Calculated properties

Crystal	Symmetry	System	Method	Result
SSeW	No. 187	-	PET-MAD-S 1.6+D3(BJ) (machine-learned potential)	lowest q = 0 optical phonon frequency ν_opt (minus sign if imaginary) 10.65 1/cm
O6Pb2SbSc	No. 123	ordered, space group P4/mmm, 33% unlike pairs	PET-OMat-S (machine-learned potential)	energy relative to the ordered Fm-3m structure 65.75 meV per atom